Simulation summary

formula	space group	system	method	remark	result
diamond-cubic carbon	-	interstitial potassium diffusion, q = +1	RPA+ on HSE06's orbitals	r2SCAN's value in the smaller cell, where this and the later corrections are taken, differs from the larger cell's by 0.26 eV; The program warned of close_contact and gap_may_close	energy barrier for migration in three dimensions 2.45 eV
fluorite-type cobalt disilicide	Fm-3m, cubic	diffusion of the Au_{Co}-V_{Co} complex	DFT-r2SCAN	-	3D migration energy barrier Em 2.53 eV; highest solute-jump saddle-point energy Esp 2.29 eV
tetragonal STO	I4/mcm, tetragonal	interstitial indium diffusion, q = +3	DFT-HSE06	-	3D migration energy barrier Em 0.75 eV
wurtzite beryllium oxide	-	interstitial titanium diffusion, q = +4	RPA+ on HSE06's orbitals	In r2SCAN another form that isn't compact lies up to 0.1 eV below the one that the barrier counts from; this method missed its lab check	barrier height for (0 0 1) in-plane migration 2.11 eV
α-quartz silica	-	interstitial boron diffusion, q = +3	CCSD(T) embedded in RPA+	this method missed its lab check	migration energy Em parallel to [0 0 1] 0.74 eV
GeO2	P3121	Pd migration by the interstitial mechanism, α-quartz, charge +2	DFT-r2SCAN	-	E_mig along [0 0 1] 0.90 eV; upper bound on the 3D migration barrier 1.67 eV
GaP	F-43m	Al migration by the interstitial mechanism, zinc-blende, charge +1	DFT-r2SCAN	-	3D migration energy barrier Em 1.33 eV
wurtzite zinc oxide	-	interstitial gold diffusion, q = +1	CCSD(T) embedded in RPA+	this method missed its lab check	energy barrier for migration in three dimensions 1.14 eV
YP5 (yttrium pentaphosphide)	P21/m, monoclinic	yttrium vacancy diffusion, ion charge: 3, path: the easiest	HSE06 on a learned potential's paths	-	Em 1.74 eV
monoclinic hafnia	P21/c, monoclinic	interstitial nickel diffusion, q = 0	DFT-HSE06	-	migration energy for two-dimensional diffusion in the (1 0 0) plane 1.85 eV
anatase titanium dioxide	-	interstitial chlorine diffusion, q = +1	RPA+ on HSE06's orbitals	this method missed its lab check	barrier height for (0 0 1) in-plane migration 1.08 eV
zinc-blende cadmium telluride	F-43m, cubic	interstitial beryllium diffusion, q = +2	DFT-HSE06	-	3D migration energy barrier Em 0.80 eV